* Fr2AmF7 (C2/c): r2SCAN meta-GGA Vzz at the Fr nucleus 10.1 ×10²¹ V/m², electric field gradient asymmetry η at the francium nucleus 0.46
* Al2 As4 Ba3 (Pnma, No. 62): r2SCAN+rVV10 mean Ba Bader volume 28.4 Å^3, mean Al Bader volume 7.7 Å^3, mean As Bader volume 40.0 Å^3
* Ba1 O8 P2 Ti1 (C2/m, No. 12): HSE06 hybrid DFT calculated minimum vertical gap between the valence and conduction bands 4.49 eV, calculated Eg^SOC 4.45 eV; vs expt.: Ba1 O8 P2 Ti1 (phase not stated): band gap 3.8 eV (298 K)
* C1 Nb1 V2 (Cmcm, No. 63): r2SCAN meta-GGA DOS at the Fermi level 0.43 per eV per atom
* K1 Np1 O6 Ta1 (Imma, No. 74): r2SCAN meta-GGA ΔE_hull 61 meV per atom, energy of cohesion 6.27 eV atom⁻¹, density 5.99 g cm⁻³, heat of formation with spin-orbit effects included -2.948 eV atom⁻¹
* Co1 Ge1 (Pnma, No. 62): r2SCAN meta-GGA (remark: With all its spins parallel, the crystal lies 55 meV per spin above this order in r2SCAN, which is far less than in the model. So its spins don't follow the model, and none of these values can be relied on) Néel point 510 K, T_ord (mean field) 717 K, Curie–Weiss temperature -318 K, energy width of the spin-wave spectrum 660 meV, maximum magnon velocity v_max 160 km/s, lowest magnon propagation speed 53 km/s
* Al2 Cr1 Mn1 Rh4 (P4/mmm, No. 123): r2SCAN meta-GGA (remark: metallic, and in good metals electrons carry most of the heat) ratio of bulk to shear moduli (K/G) 2.00, longitudinal sound velocity 6.20 km/s, S-wave velocity VS 3.40 km/s, average speed of sound 3.79 km/s, Debye temperature 473 K, κ_min 1.3 W/m·K
* Na2TiGeS5 (Cmc21): r2SCAN shifted to the HSE06 gap calculated optical absorption onset relative to Eg 0.43 eV, photon energy hν at the 10 per micron onset of direct absorption 2.87 eV, α_dir(589 nm) 0.00 per μm, theoretical maximum power conversion efficiency of a 0.5 μm thick solar cell from direct absorption 12.2 %
* Li1 Np1 S4 Sc1 (Imma, No. 74): r2SCAN meta-GGA electron effective mass me* along the b direction 5.5 m_e, conduction-band effective mass along c 12 m_e, effective electron mass in the a direction 25 m_e
* Eu1 Hf1 Rh2 (P4/mmm, No. 123): r2SCAN meta-GGA Eu magnetic moment 6.80 μB, Rh magnetic moment -0.11 μB
* Y2Ag2Zn15 (R-3m): r2SCAN meta-GGA ratio of absorption cross-section to particle volume for a small sphere suspended in water at wavelengths of 400 to 700 nm 12 μm²/μm³, ratio of absorption cross-section to particle volume for a small sphere suspended in water at wavelengths of 700 to 1350 nm 4.5 μm²/μm³
* LuMo6S8 (R-3): r2SCAN meta-GGA real part of the relative permittivity at 633 nm 23, imaginary part of the relative permittivity at 633 nm 13
* Mn9 Nb2 Y1 (C2/m, No. 12): r2SCAN meta-GGA C46 1.7 GPa
* Cr1 Mg2 O6 Ta1 (P21/m, No. 11): HSE06 hybrid DFT calculated minimum vertical gap between the valence and conduction bands 3.94 eV, calculated Eg^SOC 3.92 eV
* Ti4NbCo3 (Pmmm): r2SCAN meta-GGA formation energy -0.2 eV atom⁻¹
* La2RhIrGa (P4/nmm): r2SCAN meta-GGA per-atom electron population of the occupied La(5d) states 2.0, barycentre of the filled part of the La 5d band referenced to the Fermi energy -2.40 eV, per-atom electron population of the occupied La(4f) states 0.2, barycentre of the filled part of the La 4f band referenced to the Fermi energy -1.86 eV, per-atom electron population of the occupied Rh(4d) states 8.3, barycentre of the filled part of the Rh 4d band referenced to the Fermi energy -2.57 eV
* LaFe2C2 (Fddd): r2SCAN meta-GGA Im ε_inter at ħω = 0.5 eV 40, Im ε_inter at ħω = 0.75 eV 33, Im ε_inter at ħω = 1 eV 32, Im ε_inter at ħω = 1.25 eV 30, Im ε_inter at ħω = 1.5 eV 26, Im ε_inter at ħω = 2 eV 18
* Ag3 F7 Fe1 (Cm, No. 8): r2SCAN+U average electron effective mass 3.60 m_e
* Al1 Nb2 Ni9 (P4/mmm, No. 123): r2SCAN meta-GGA bare plasma frequency ωpl 2.32 eV, Fermi velocity vF (rms) 1.86 ×10⁵ m/s, figure of merit ρ0λ 19.6 ×10⁻¹⁶ Ω m², smallest principal plasma frequency 1.79 eV, largest principal plasma frequency 2.55 eV, ρ × λ (best axis) 15.7 ×10⁻¹⁶ Ω m²
* Au1 Cs1 F6 Rb1 (Cm, No. 8): r2SCAN meta-GGA effective electron mass in the a direction 6.0 m_e, electron effective mass me* along the b direction 10 m_e
* Ca2 N4 Np1 Sc1 (P2/m, No. 10): r2SCAN meta-GGA per-atom electron population of the occupied N(2p) states 4.2, N 2p-band center vs. VBM (occupied states) -3.02 eV
* Al3 Mg7 (C2/m, No. 12): r2SCAN meta-GGA C11 90.9 GPa, C12 33.2 GPa, C13 28.3 GPa, C22 82.7 GPa, C23 35.5 GPa, C33 86.1 GPa
* Cu1 F5 Tl1 (C2/c, No. 15): HSE06 hybrid DFT calculated minimum vertical gap between the valence and conduction bands 3.25 eV, calculated Eg^SOC 3.24 eV
* Mg6IrZn5 (P2/m): r2SCAN meta-GGA mean Mg Bader volume 6.1 Å^3, mean Ir Bader volume 35.8 Å^3, mean Zn Bader volume 25.5 Å^3